First-principles data

According to harmonic transition-state theory on r²SCAN+rVV10//rev-vdW-DF2, the reaction MoHCp2* → MoH(Cp)* + (Cp)* on Si-terminated Mo3Si(110) (remark: the same calculation in rev-vdW-DF2 missed its lab check on barriers) has a lg(k<sub>fwd</sub>/s⁻¹) at 200 °C of 11.2, a lg(k<sub>fwd</sub>/s⁻¹) at 300 °C of 11.4, a lg(k<sub>fwd</sub>/s⁻¹) at 400 °C of 11.6 and a log10 of the reverse reaction rate per site in s⁻¹ at unit coverages and 300 °C of 0.2.

At the harmonic transition-state theory on rev-vdW-DF2 level, the reaction AlH2(Cp)* → AlH2* + (Cp)* on Al/Ni-terminated NiAl(110) (remark: this method missed its lab check on barriers; no saddle was found on the path) shows a lg(k<sub>fwd</sub>/s⁻¹) at 200 °C of 6.4, a lg(k<sub>fwd</sub>/s⁻¹) at 300 °C of 7.5, a lg(k<sub>fwd</sub>/s⁻¹) at 400 °C of 8.3, a log10 of the reverse reaction rate per site in s⁻¹ at unit coverages and 300 °C of 10.5 and a log10 of the reactive uptake coefficient per gas-surface collision at T = 300 °C of 0.0.

According to harmonic transition-state theory on RPBE//rev-vdW-DF2, the surface step C<sub>2</sub>H<sub>5</sub>(ads) → CH<sub>3</sub>(ads) + CH<sub>2</sub>(ads) on CsCl-structured RuSi(110) with mixed Ru/Si termination has a lg(k<sub>fwd</sub>/s⁻¹) at 200 °C of -8.6, a lg(k<sub>fwd</sub>/s⁻¹) at 300 °C of -4.9, a lg(k<sub>fwd</sub>/s⁻¹) at 400 °C of -2.3 and a log10 of the reverse reaction rate per site in s⁻¹ at unit coverages and 300 °C of 3.0.

According to harmonic transition-state theory on optB88-vdW//rev-vdW-DF2, HCl(ads) → Cl(ads) + H(ads) on Mo(110) at 5.3 nm⁻² C precoverage (1.12 nm² of surface per periodic cell) (remark: the same calculation in rev-vdW-DF2 missed its lab check on clean surfaces' barriers; an adsorbed state may be short-lived; the layer has a lower arrangement that the search missed; the saddle is mainly another motion than the bond's breaking) has a lg(k<sub>fwd</sub>/s⁻¹) at 200 °C of 12.5, a lg(k<sub>fwd</sub>/s⁻¹) at 300 °C of 12.5 and a lg(k<sub>fwd</sub>/s⁻¹) at 400 °C of 12.6.

According to harmonic transition-state theory on r²SCAN+rVV10//rev-vdW-DF2, the reaction cyclo[CH2CH2CH2CH2CH2]* → cyclo[CH2CH2CH2CH2CH]* + H* on Al/Co-terminated CoAl(110) (remark: the same calculation in rev-vdW-DF2 missed its lab check on barriers; the slab's lower magnetic state isn't used) has a lg(k<sub>fwd</sub>/s⁻¹) at 200 °C of 6.9, a lg(k<sub>fwd</sub>/s⁻¹) at 300 °C of 7.9, a lg(k<sub>fwd</sub>/s⁻¹) at 400 °C of 8.7, a log10 of the reverse reaction rate per site in s⁻¹ at unit coverages and 300 °C of 5.0 and a log10 of the reactive uptake coefficient per gas-surface collision at T = 300 °C of -3.0.

According to harmonic transition-state theory on optB88-vdW//rev-vdW-DF2, SiH<sub>3</sub>SiH<sub>2</sub>* → SiH<sub>3</sub>* + SiH<sub>2</sub>* on Co/Si-terminated CoSi<sub>2</sub>(110) (remark: the same calculation in rev-vdW-DF2 missed its lab check on barriers; a bond is so stretched that an adsorbate may be little more than its pieces; the barrier may be far too high, as the path may not begin at the reactant's lowest pose; an earlier saddle may be higher) has a lg(k<sub>fwd</sub>/s⁻¹) at 200 °C of 7.2, a lg(k<sub>fwd</sub>/s⁻¹) at 300 °C of 8.1 and a lg(k<sub>fwd</sub>/s⁻¹) at 400 °C of 8.8.

According to harmonic transition-state theory on RPBE//rev-vdW-DF2, the CCH<sub>2</sub>CH<sub>2</sub>CCCH<sub>2</sub>CHC + O → CCH<sub>2</sub>CH<sub>2</sub>CCCHCHC + OH reaction with all species adsorbed on Ir(111) (remark: a much lower path may exist) has a log10(k<sub>f</sub>/s⁻¹) at 200 °C, per site at unit coverages of -0.5, a log10(k<sub>f</sub>/s⁻¹) at 300 °C, per site at unit coverages of 2.0, a log10(k<sub>f</sub>/s⁻¹) at 400 °C, per site at unit coverages of 3.7 and a log10 of the reverse reaction rate per site in s⁻¹ at unit coverages and 300 °C of 3.0.

According to harmonic transition-state theory on RPBE//rev-vdW-DF2, the step H<sub>2</sub>O* + I* → HI* + OH* on the Si-terminated (112) facet of the tetragonal phase of MoSi<sub>2</sub> has a log10(k<sub>f</sub>/s⁻¹) at 200 °C, per site at unit coverages of 8.2, a log10(k<sub>f</sub>/s⁻¹) at 300 °C, per site at unit coverages of 8.8, a log10(k<sub>f</sub>/s⁻¹) at 400 °C, per site at unit coverages of 9.3 and a log10 of the reverse reaction rate per site in s⁻¹ at unit coverages and 300 °C of 11.1.

At the harmonic transition-state theory on RPBE//rev-vdW-DF2 level, the reaction C2* → 2 C* on Ni-terminated δ-Ni2Si(100) (axes b < a < c) (remark: the surface itself rearranges) shows a lg(k<sub>fwd</sub>/s⁻¹) at 200 °C of -10.6, a lg(k<sub>fwd</sub>/s⁻¹) at 300 °C of -6.5, a lg(k<sub>fwd</sub>/s⁻¹) at 400 °C of -3.5 and a log10 of the reverse reaction rate per site in s⁻¹ at unit coverages and 300 °C of 4.4.

According to harmonic transition-state theory on optB88-vdW//rev-vdW-DF2, bromine transfer from adsorbed TaBr<sub>4</sub> to the N-terminated ε-TaN(10-11) surface to form adsorbed TaBr<sub>3</sub> (remark: the same calculation in rev-vdW-DF2 missed its lab check on barriers) has a lg(k<sub>fwd</sub>/s⁻¹) at 200 °C of 9.9, a lg(k<sub>fwd</sub>/s⁻¹) at 300 °C of 10.4, a lg(k<sub>fwd</sub>/s⁻¹) at 400 °C of 10.7 and a log10 of the reverse reaction rate per site in s⁻¹ at unit coverages and 300 °C of 3.7.

At the harmonic transition-state theory on r²SCAN+rVV10//rev-vdW-DF2 level, *TiCl<sub>3</sub> → *TiCl<sub>2</sub> + *Cl on C54-TiSi<sub>2</sub>(111) (Si-terminated) (remark: the same calculation in rev-vdW-DF2 missed its lab check on barriers; the saddle has no imaginary mode on a rigid slab; an earlier saddle may be higher; the saddle is mainly another motion than the bond's breaking) shows a lg(k<sub>fwd</sub>/s⁻¹) at 200 °C of 9.4, a lg(k<sub>fwd</sub>/s⁻¹) at 300 °C of 9.9, a lg(k<sub>fwd</sub>/s⁻¹) at 400 °C of 10.2 and a log10 of the reverse reaction rate per site in s⁻¹ at unit coverages and 300 °C of 10.4.

At the harmonic transition-state theory on rev-vdW-DF2 level, bond scission in SiBr<sub>3</sub>* yielding SiBr<sub>2</sub>* + Br* on Si-terminated TiSi(210) (axes chosen so that b < c < a) (remark: this method missed its lab check on barriers) shows a lg(k<sub>fwd</sub>/s⁻¹) at 200 °C of 11.9, a lg(k<sub>fwd</sub>/s⁻¹) at 300 °C of 12.0, a lg(k<sub>fwd</sub>/s⁻¹) at 400 °C of 12.1 and a log10 of the reverse reaction rate per site in s⁻¹ at unit coverages and 300 °C of 9.6.

According to harmonic transition-state theory on optB88-vdW//rev-vdW-DF2, the reaction cyclo[CH2CH2CHCHCH]* → CpH* + H* on Si-terminated NbSi2(10-12) (remark: the same calculation in rev-vdW-DF2 missed its lab check on barriers; the surface itself rearranges; the barrier may be far too high, as the path may not begin at the reactant's lowest pose) has a lg(k<sub>fwd</sub>/s⁻¹) at 200 °C of 0.1, a lg(k<sub>fwd</sub>/s⁻¹) at 300 °C of 2.5, a lg(k<sub>fwd</sub>/s⁻¹) at 400 °C of 4.2 and a log10 of the reverse reaction rate per site in s⁻¹ at unit coverages and 300 °C of 2.3.

According to harmonic transition-state theory on rev-vdW-DF2, the surface reaction C<sub>2</sub>H<sub>2</sub>* → CHC* + H* on the Si-terminated IrSi(011) surface (axes b < a < c) (remark: this method missed its lab check on barriers) has a lg(k<sub>fwd</sub>/s⁻¹) at 200 °C of 1.5, a lg(k<sub>fwd</sub>/s⁻¹) at 300 °C of 3.6, a lg(k<sub>fwd</sub>/s⁻¹) at 400 °C of 5.2, a log10 of the reverse reaction rate per site in s⁻¹ at unit coverages and 300 °C of 7.4 and a log10 of the reactive uptake coefficient per gas-surface collision at T = 300 °C of 0.0.

According to harmonic transition-state theory on r²SCAN+rVV10//rev-vdW-DF2, the surface reaction Rh(CH<sub>2</sub>CHCH)(CO)<sub>2</sub>_ads → Rh(CO)<sub>2</sub>_ads + CH<sub>2</sub>CHCH_ads over Rh(211) (remark: the same calculation in rev-vdW-DF2 missed its lab check on barriers; the slab's lower magnetic state isn't used) has a lg(k<sub>fwd</sub>/s⁻¹) at 200 °C of 10.5, a lg(k<sub>fwd</sub>/s⁻¹) at 300 °C of 11.0, a lg(k<sub>fwd</sub>/s⁻¹) at 400 °C of 11.3 and a log10 of the reverse reaction rate per site in s⁻¹ at unit coverages and 300 °C of 9.7.

According to harmonic transition-state theory on RPBE//rev-vdW-DF2, the reaction WF6* → WF5* + F* on Si-terminated tetragonal WSi2(112) (remark: the saddle is mainly another motion than the bond's breaking) has a lg(k<sub>fwd</sub>/s⁻¹) at 200 °C of 8.6, a lg(k<sub>fwd</sub>/s⁻¹) at 300 °C of 9.1, a lg(k<sub>fwd</sub>/s⁻¹) at 400 °C of 9.5, a log10 of the reverse reaction rate per site in s⁻¹ at unit coverages and 300 °C of 0.4 and a log10 of the reactive uptake coefficient per gas-surface collision at T = 300 °C of -4.2.

According to harmonic transition-state theory on r²SCAN+rVV10//rev-vdW-DF2, TiF4* + AlCl3* → AlCl3F* + TiF3* on Al3Ti(110) (Al termination) (remark: the same calculation in rev-vdW-DF2 missed its lab check on barriers) has a log10(k<sub>f</sub>/s⁻¹) at 200 °C, per site at unit coverages of 2.0, a log10(k<sub>f</sub>/s⁻¹) at 300 °C, per site at unit coverages of 3.9 and a log10(k<sub>f</sub>/s⁻¹) at 400 °C, per site at unit coverages of 5.2.

At the harmonic transition-state theory on RPBE//rev-vdW-DF2 level, the reaction Ru(acac)3* → Ru(CH3C(O)CC(CH3)O)(acac)2* + H* on Al-terminated RuAl(100) precovered with 1.2 acac per nm² (1.61 nm² cell, acac: acetylacetonate) (remark: the barrier may be too high, as the path starts above the reactants' lowest state; may be too fast, as any rise to the separated fragments isn't counted) shows a lg(k<sub>fwd</sub>/s⁻¹) at 200 °C of -16.9, a lg(k<sub>fwd</sub>/s⁻¹) at 300 °C of -11.9 and a lg(k<sub>fwd</sub>/s⁻¹) at 400 °C of -8.3.

At the harmonic transition-state theory on r²SCAN+rVV10//rev-vdW-DF2 level, *SiClF<sub>3</sub> → *SiF<sub>3</sub> + *Cl on the Ni/Si-terminated NiSi(111) facet (remark: the same calculation in rev-vdW-DF2 missed its lab check on barriers) shows a lg(k<sub>fwd</sub>/s⁻¹) at 200 °C of 6.4, a lg(k<sub>fwd</sub>/s⁻¹) at 300 °C of 7.4, a lg(k<sub>fwd</sub>/s⁻¹) at 400 °C of 8.1, a log10 of the reverse reaction rate per site in s⁻¹ at unit coverages and 300 °C of -5.0 and a log10 of the reactive uptake coefficient per gas-surface collision at T = 300 °C of -5.8.

At the harmonic transition-state theory on RPBE//rev-vdW-DF2 level, the decomposition of adsorbed MoO<sub>2</sub>(NH)Cl<sub>2</sub> to adsorbed MoO<sub>2</sub>Cl<sub>2</sub> and NH over the Mo/N-terminated (001) surface of β-Mo<sub>2</sub>N shows a lg(k<sub>fwd</sub>/s⁻¹) at 200 °C of -4.6, a lg(k<sub>fwd</sub>/s⁻¹) at 300 °C of -1.5, a lg(k<sub>fwd</sub>/s⁻¹) at 400 °C of 0.6 and a log10 of the reverse reaction rate per site in s⁻¹ at unit coverages and 300 °C of -10.5.

At the harmonic transition-state theory on optB88-vdW//rev-vdW-DF2 level, the reaction SiICH2CHCH2* → SiCH2CHCH2* + I* on Si-terminated NiSi2(111) (remark: the same calculation in rev-vdW-DF2 missed its lab check on barriers) shows a lg(k<sub>fwd</sub>/s⁻¹) at 200 °C of 10.5, a lg(k<sub>fwd</sub>/s⁻¹) at 300 °C of 10.8, a lg(k<sub>fwd</sub>/s⁻¹) at 400 °C of 11.0 and a log10 of the reverse reaction rate per site in s⁻¹ at unit coverages and 300 °C of 10.4.

According to harmonic transition-state theory on r²SCAN+rVV10//rev-vdW-DF2, the reaction CH3C(C)C(CH)CH3* + O* → CH3C(C)C(C)CH3* + OH* on Ru(10-11) (remark: the same calculation in rev-vdW-DF2 missed its lab check on barriers) has a log10(k<sub>f</sub>/s⁻¹) at 200 °C, per site at unit coverages of -0.9, a log10(k<sub>f</sub>/s⁻¹) at 300 °C, per site at unit coverages of 1.6, a log10(k<sub>f</sub>/s⁻¹) at 400 °C, per site at unit coverages of 3.3 and a log10 of the reverse reaction rate per site in s⁻¹ at unit coverages and 300 °C of 1.2.

At the harmonic transition-state theory on rev-vdW-DF2 level, the elementary step *RhCl3 + *SiH3 → *RhCl2 + *SiH3Cl on the Si-terminated RhSi(011) surface (MnP structure, b < a < c) (remark: this method missed its lab check on barriers; further bonds break past the saddle) shows a log10(k<sub>f</sub>/s⁻¹) at 200 °C, per site at unit coverages of 10.7, a log10(k<sub>f</sub>/s⁻¹) at 300 °C, per site at unit coverages of 11.3, a log10(k<sub>f</sub>/s⁻¹) at 400 °C, per site at unit coverages of 11.7 and a log10 of the reverse reaction rate per site in s⁻¹ at unit coverages and 300 °C of 13.1.

At the harmonic transition-state theory on rev-vdW-DF2 level, SiCl<sub>2</sub>OCH<sub>3</sub>* → CH<sub>3</sub>O* + SiCl<sub>2</sub>* on Si-terminated TaSi<sub>2</sub>(10-12) (remark: this method missed its lab check on barriers) shows a lg(k<sub>fwd</sub>/s⁻¹) at 200 °C of 8.8, a lg(k<sub>fwd</sub>/s⁻¹) at 300 °C of 9.6, a lg(k<sub>fwd</sub>/s⁻¹) at 400 °C of 10.1 and a log10 of the reverse reaction rate per site in s⁻¹ at unit coverages and 300 °C of 11.7.